W2Mo [Fd-3m] by r2SCAN (remark: the magnetic order is undecided) => magnetic moment 0.3 Bohr magnetons per atom
GaVO3 [P-1] by r2SCAN+U => magnetic moment 0.0 Bohr magnetons per atom
Rh2In5 [C2/m] by r2SCAN => magnetic moment 0.0 Bohr magnetons per atom
Zr2AgCd [P4/mmm] by r2SCAN => magnetic moment 0.0 Bohr magnetons per atom
MgCdTe2 [P-4m2] by vdW-DF3-opt2 => magnetic moment 0.0 Bohr magnetons per atom
Sr3Sc2O6 [R-3c] by r2SCAN+rVV10 => magnetic moment 0.0 Bohr magnetons per atom
TmGaS3 [Ama2] by HSE06+D3 (remark: 4f moments left out) => magnetic moment 0.0 Bohr magnetons per atom
Zn2ScSbO6 [R3] by HSE06 => magnetic moment 0.0 Bohr magnetons per atom
Mg4AuHg3 [P4/mmm] by r2SCAN => magnetic moment 0.0 Bohr magnetons per atom
YCo2GaC [Cmcm] by r2SCAN => magnetic moment 0.0 Bohr magnetons per atom
Na24Er7SbBr48 [P-1] by r2SCAN+rVV10 (remark: 4f moments left out) => magnetic moment 0.0 Bohr magnetons per atom
Mg3NiGa3 [P-62m] by r2SCAN => magnetic moment 0.0 Bohr magnetons per atom